Pt$_{2}$CuAu (R$\bar{3}$m, rhombohedral) by DFT-r2SCAN => electric field gradient (EFG) V$_{zz}$ at copper nuclei -2.55 ×10²¹ V/m², asymmetry parameter η of the Cu EFG tensor 0.00, Cu NQCC (absolute value) 13.6 MHz, position of the highest-frequency peak in the copper NQR spectrum 6.79 MHz
Sr$_{2}$TaMoO$_{6}$ (Fm$\bar{3}$m, cubic) by r2SCAN+U => electric field gradient (EFG) V$_{zz}$ at strontium nuclei -0.017 ×10²¹ V/m², asymmetry parameter η of the Sr EFG tensor 0.00, Sr NQCC (absolute value) 0.126 MHz, position of the highest-frequency peak in the strontium NQR spectrum 0.021 MHz, electric field gradient (EFG) V$_{zz}$ at tantalum nuclei -0.28 ×10²¹ V/m², asymmetry parameter η of the Ta EFG tensor 0.00
TlNdP$_{4}$O$_{12}$ (P2$_{1}$/c, monoclinic) by DFT-r2SCAN => electric field gradient (EFG) V$_{zz}$ at thallium nuclei 7.21 ×10²¹ V/m², asymmetry parameter η of the Tl EFG tensor 0.90
K$_{2}$Pd(NO$_{3}$)$_{4}$ (P2$_{1}$/c, monoclinic) by DFT-r2SCAN => electric field gradient (EFG) V$_{zz}$ at potassium nuclei 2.02 ×10²¹ V/m², asymmetry parameter η of the K EFG tensor 0.81, K NQCC (absolute value) 2.94 MHz, position of the highest-frequency peak in the potassium NQR spectrum 1.62 MHz